{"formula": "trigonal InGaAlP3", "sg": "P3m1", "case": "neutral antisite Ga on the P sublattice (next to 1 Al and 3 Ga), 24-atom cell, chemical potentials of the pure elements", "xc": "PET-OMat-S (machine-learned potential)", "formation energy E_f [eV]": 2.41}
{"formula": "tetragonal Ti5SiN8", "sg": "I-4", "xc": "r2SCAN meta-GGA", "unit cell dimension a [angstrom]": 7.008, "c lattice constant [angstrom]": 6.930}
{"formula": "tetragonal PtAu", "sg": "P4/mmm", "xc": "DFT (PBE)", "ΔE_mix vs. Fm-3m Au and Fm-3m Pt [meV/atom]": 78.31}
{"formula": "orthorhombic CsSrCl3", "sg": "Cmcm", "xc": "PBE+D3(BJ)", "electron band mass [m₀]": 0.42}
{"formula": "trigonal Rb3AgCr2O8", "sg": "P-3m1", "xc": "MACE-MPA-0 (machine-learned potential)", "cell volume per atom [Å^3/atom]": 18.7}
{"formula": "Hf2SiGeO8", "sg": "Immm", "xc": "DFT (PBEsol)", "computed VBM–CBM gap [eV]": 1.49}
{"formula": "In3Se2S", "sg": "Cm", "xc": "PBE+D3", "direction-averaged hole mass mh (harmonic mean) [m₀]": 0.207}
{"formula": "Mn3S2Se", "sg": "Immm", "case": "(010) surface, 9.8 Å film", "xc": "PET-OMat-S (machine-learned potential)", "γ_surf [J/m^2]": 0.27}